Simulation summary

[r²SCAN] BaIr2Zn2 (space group I4/mmm): magnitude of e²qQ/h at the Zn site = 5.61 MHz, Zn NQR frequency ν_NQR (highest line) = 1.68 MHz
[r²SCAN] Nd2O2S (space group P-3m1): magnitude of e²qQ/h at the S site = 1.86 MHz, S NQR frequency ν_NQR (highest line) = 0.931 MHz
[r²SCAN] SrLaC4 (space group C2/m): magnitude of e²qQ/h at the La site = 67.0 MHz, La NQR frequency ν_NQR (highest line) = 14.3 MHz
[r²SCAN] MgCoIn (space group Pmmm): magnitude of e²qQ/h at the Co site = 26.4 MHz, Co NQR frequency ν_NQR (highest line) = 5.29 MHz, principal EFG component V_zz at the In site = -21.3 ×10²¹ V/m², EFG asymmetry parameter η at the In site = 0.98, magnitude of e²qQ/h at the In site = 398 MHz, In NQR frequency ν_NQR (highest line) = 60.9 MHz
[r²SCAN] Sr2In3Ga4Al (space group P-4m2): magnitude of e²qQ/h at the Al site = 6.35 MHz, Al NQR frequency ν_NQR (highest line) = 1.91 MHz
[r²SCAN] Sc4Co2PtZn (space group R-3m): magnitude of e²qQ/h at the Zn site = 2.66 MHz, Zn NQR frequency ν_NQR (highest line) = 0.723 MHz
[r²SCAN] TaPt9Zn2 (space group P4/mmm): magnitude of e²qQ/h at the Zn site = 1.32 MHz, Zn NQR frequency ν_NQR (highest line) = 0.395 MHz
[r²SCAN] Na2GaF5 (space group Cmcm): magnitude of e²qQ/h at the Ga site = 30.2 MHz, Ga NQR frequency ν_NQR (highest line) = 15.2 MHz